Computed values

crystal	case	method	remark	result
a 4-layer stack of BN in Ab Ca Bc Cb stacking	sites lettered from the bottom, anions in capitals	optB86b-vdW	not checked against measurements	interlayer spacing between layers 1 and 2 from the bottom (nearest atomic planes) 3.258 Å; interlayer spacing between layers 2 and 3 from the bottom (nearest atomic planes) 3.247 Å; interlayer spacing between layers 3 and 4 from the bottom (nearest atomic planes) 3.271 Å
5-layer stack of WSe2 in AbA BaB AcA CaC AcA stacking	stacking listed bottom to top, anions in uppercase	rev-vdW-DF2	not checked against measurements	interlayer spacing between layers 1 and 2 from the bottom (nearest atomic planes) 3.178 Å; interlayer spacing between layers 2 and 3 from the bottom (nearest atomic planes) 3.187 Å; interlayer spacing between layers 3 and 4 from the bottom (nearest atomic planes) 3.178 Å; interlayer spacing between layers 4 and 5 from the bottom (nearest atomic planes) 3.178 Å
7L-WS2 in the AbA/BcB/CaC/AbA/BcB/CaC/AbA stacking configuration	stacking listed bottom to top, anions in uppercase	DFT-LDA	not checked against measurements	interlayer spacing between layers 1 and 2 from the bottom (nearest atomic planes) 2.932 Å; interlayer spacing between layers 2 and 3 from the bottom (nearest atomic planes) 2.940 Å; interlayer spacing between layers 3 and 4 from the bottom (nearest atomic planes) 2.943 Å; interlayer spacing between layers 4 and 5 from the bottom (nearest atomic planes) 2.943 Å; interlayer spacing between layers 5 and 6 from the bottom (nearest atomic planes) 2.940 Å; interlayer spacing between layers 6 and 7 from the bottom (nearest atomic planes) 2.933 Å
AbA BcB CbC AcA polytype of 4-layer MoS2	stacking listed bottom to top, anions in uppercase	r2SCAN+rVV10	-	interlayer spacing between layers 1 and 2 from the bottom (nearest atomic planes) 3.099 Å; interlayer spacing between layers 2 and 3 from the bottom (nearest atomic planes) 3.110 Å; interlayer spacing between layers 3 and 4 from the bottom (nearest atomic planes) 3.099 Å